Computed values

Crystal; Space group; Case; Method; Remark; Result
trigonal Ta2N; P-3m1; random substitution of tantalum by tungsten, 12.1 defects per 100 lattice sites, i.e. 18% of the Ta sublattice; DFT (PBEsol); a cell changed shape, which a film might not allow; "d_min(W–W) 2.73 Å; d_min(W–N) 2.12 Å; d_min(W–Ta) 2.72 Å; d_min(N–N) 2.77 Å; d_min(N–Ta) 2.11 Å; d_min(Ta–Ta) 2.82 Å"
amorphous phase of Zn2SiO4; -; reaction Si-O + HF → Si-F + H-O of one molecule with one Si-O bond, one scissile bond (1.64 Å, chosen for a low TS), attacked Si center bound to 4 O, leaving-group O to 1 Si and 2 Zn at 108° and 125° to the scissile bond; r²SCAN on r²SCAN+rVV10 geometries; "barely checked against measurements; a learned potential made the glass; other bonds change too; probably about 0.2 eV too low, to judge by coupled cluster on molecules; the search is unsure in glasses with a metal; includes a lasting rearrangement of the glass; a higher saddle may lie on the way"; reaction barrier measured from the free molecule and the empty glass -0.19 eV
CH2NH(ads) on Al3Sc(111) with Al/Sc termination; -; -; r²SCAN+rVV10//rev-vdW-DF2; the same calculation in rev-vdW-DF2 missed its lab check; "energy of adsorption (negative = exothermic) -2.31 eV; ΔEf (vs. CH4(g), NH3(g), H2(g)) 0.37 eV"
Si(100)-(2×1) with two H atoms per dimer, one at each end; -; "surface Si atom (bonded to 3 Si, and to C of the adsorbate; 0.1 Å below the adsorbate-free surface's top heavy atom) beside reacted CF2 (turned into CHF2 (with H from the slab, on Si)), surface concentration Γ = 0.85 nm⁻²"; PBEsol ΔSCF on r²SCAN+rVV10 geometries; other products may be lower; "Si 2p3/2 binding energy (referenced to the vacuum level of the adsorbate-free surface, calibrated to one measured line) 104.29 eV; XPS chemical shift of Si 2p3/2 from the substrate component 0.30 eV"